BaLaPt₂Zn₂(0001) surface [P3̄m1], Zn termination above Pt and, on the other side, Ba termination above Zn by DFT (r2SCAN) => mean surface energy γ 0.78 J/m2, directionally averaged mean tensile surface stress f 0.5 N/m
Sr₂Ag₂Sn(001) surface [C2/c], 2 Ag termination above Sr and, on the other side, Sr termination above Sn by DFT (r2SCAN) => mean surface energy γ 0.72 J/m2, directionally averaged mean tensile surface stress f 0.7 N/m
double perovskite Sr₂YSbO₆(001) surface, 2 O termination above YSb and, on the other side, O termination above 2 Sr by DFT (r2SCAN) => mean surface energy γ 1.23 J/m2, position of filled surface states above the valence band edge 0.60 eV, E_CBM − E_SS (lowest unoccupied surface state) 1.43 eV, directionally averaged mean tensile surface stress f 1.2 N/m
Zn₃TeSe₂(101) surface [Cc], Zn termination above ZnTeSe₂ by r2SCAN+rVV10 => mean surface energy γ 0.50 J/m2, directionally averaged mean tensile surface stress f 0.3 N/m